Calculated properties

Compound  Symmetry  Case  lab value  Functional  Result
HfGe2  Cmcm  neutral point defect V_Hf, 30-atom cell  -  TPSS  density of states within about 0.4 eV of the Fermi level 0.269 states/eV per atom
Au  I4/mmm  (001) surface, 8.6 Å film  Au (fcc, Fm-3m): mean surface energy 1.4 J/m²  PBEsol  surface energy 1.41 J/m2